* alpha-gallium nitride, Ir atom occupying a Ga lattice site, charge 0, spin 1, about Cs symmetry, nucleus: Ga with 4 N at 1.93 to 1.96 Å, 3.2 Å from the atom with the most spin: r2SCAN on HSE06 geometries quadrupole coupling eQVzz/h of ⁶⁹Ga 3.57 MHz, net spin on the atom (in its Voronoi cell) 0.003 electrons